Simulation summary

Pd_Hf in a-Hf41Si11N48, mean over sites
functional: RPBE on r2SCAN geometries
remark: not checked against measurements; a learned potential made the glass; some hops don't start from their lowest state; only 1 site gave a value; sites were chosen for an easy hop of the host's atom
attractive interaction energy with a neighbouring Hf vacancy (negative if repulsive): -1.08 eV

Na_Hf in a-Hf41Si11N48, mean over sites
functional: RPBE on r2SCAN geometries
remark: not checked against measurements; a learned potential made the glass; sites were chosen for an easy hop of the host's atom
attractive interaction energy with a neighbouring Hf vacancy (negative if repulsive): -0.21 eV